First-principles data

1. Pnma SrCaSn (101)/Pmn21 Cu2MgSiS4 (110) heterostructure: r2SCAN+rVV10 with HSE06 band edges valence offset (film less substrate) 2.34 eV, conduction offset (film less substrate) -0.15 eV